Calculated properties

crystal & space group & case & method & energy gap E$_g$ from HSE06 with a mixing parameter of 15% [eV] \\
\hline
Gd8Nb7VO32 & C2 & share: 15 & HSE06 with 15% exact exchange & 3.94 \\